an O vacancy near the interface of amorphous Al2O3 on amorphous SiO2, 3.2 Å into the amorphous Al2O3 from interface 2, at a site bonded to 3 Al
functional: hybrid DFT (HSE06)
remark: one site in one model; one charge is only metastable; the glass itself may hold the carrier; this method missed its lab check
E(0/-1) − EV, with EV of amorphous Al2O3: 5.74 eV
EC − Et (0/-1, a-Al2O3): -0.30 eV
E(0/-1) − EV, with EV of amorphous SiO2: 6.22 eV
EC − Et (0/-1, a-SiO2): 1.25 eV